First-principles data

a Ga dangling bond (backed by two As and one O) near the interface of Al2O3 on cation-terminated In0.5Ga0.5As(001), 0.5 Å into the In0.5Ga0.5As from interface 2, the lower cation-terminated (001) face of In0.5Ga0.5As against Al2O3, total charge +1, reaction: Ga-H + H on an anion → bare Ga + H2 / HSE06 hybrid DFT (remark: one path at one site in one model; not checked against measurements) / energy of the initial state relative to the neutral dangling bond alone, H2 in the gas and a hole at the valence edge of In0.5Ga0.5As: -1.71 eV / energy of the transition state relative to the neutral dangling bond alone, H2 in the gas and a hole at the valence edge of In0.5Ga0.5As: -0.80 eV / energy of the final state relative to the neutral dangling bond alone, H2 in the gas and a hole at the valence edge of In0.5Ga0.5As: -1.10 eV